Calculated properties

We ran DFT (PBEsol) on Nb incorporated on the Ti sublattice in C15 TiCo2 (1 in 8) and found that its ΔE_sub is 0.5 eV.